LuScTa2O8 [No. 8] by r2SCAN meta-GGA → formation enthalpy -3.47 eV/atom
Zn2SeTe [R3m] by DFT (PBE) → formation enthalpy -0.56 eV/atom